- 1T-HfS2 (space group P-3m1), -3% biaxial strain in the (0001) plane: PBE+D3(BJ) a-axis lattice constant 3.497 Å, unit cell dimension c 5.807 Å, crystal density 6.551 g/cc, mean distance to the closest neighbouring atom 2.519 Å, minimum distance from Hf to its nearest neighbors 2.519 Å, longest Hf–X distance (X = first-shell neighbor) 2.519 Å; vs experiment: unstrained HfS2 (hexagonal, P-3m1): density 6 g/cm³; unstrained HfS2 (octahedral coordination, P-3m1): a = 3.635, c = 5.837 Å
- L12 VRh₃, uniaxial [001] strain of +0.8%: MACE-MPA-0 (machine-learned potential) strain-induced change in total energy 0.829 meV/atom, uniaxial stress (+ tensile, − compressive) 2.399 GPa
- orthorhombic LiH₂N (space group Pccn, no. 56): PBE+D3(BJ) ΔE relative to I-4 20.32 meV/atom
- A-type La₂O₃, uniaxial [0001] strain of -1%: PBE a-axis lattice constant 3.947 Å, unit cell dimension c 6.121 Å, crystal density 6.550 g/cc, mean distance to the closest neighbouring atom 2.444 Å, minimum distance from O to its nearest neighbors 2.371 Å, longest O–X distance (X = first-shell neighbor) 2.734 Å; vs experiment: unstrained La2O3 (P-3m1): density 6.51 g/cm³ (approximate); unstrained La2O3 (hexagonal, P-3m1): a = 3.938, c = 6.136 Å (precipitate in Ti alloy)
- orthorhombic Cs₂Pb₂H₃Br₃ (space group Pmm2, no. 25): SevenNet-l3i5 (machine-learned potential) (remark: doubtful: it relaxed to a cell whose proportions differ from the given one's by over 8%) min. optical phonon freq. at Γ (imag. as negative) -360.2 cm⁻¹
- BiSBr, ultrathin sheet, under an in-plane biaxial strain of +1.5%: r2SCAN ionization energy 7.10 eV
- tetragonal Ge₂HfTiO₆ (space group P4/mmm, no. 123): PBE CBM effective mass 0.27 m_e
- tetragonal PtTe (space group P4₂/mmc, no. 131): r2SCAN electronic DOS in a window of about ±0.2 eV centered on the Fermi energy 0.090 states/eV per atom